First-principles data

DFT-PBE gives CuFeY (Imma) a density of states within about 0.2 eV of the Fermi energy of 1.162 states/eV per atom, a spin polarization around the Fermi energy of -51.61 % and a largest local magnetic moment (spin contribution) of 1.781 Bohr magnetons.
PBE+D3(BJ) gives SnMgO2 (P4mm) an average volume per atom of 17 Å³/atom.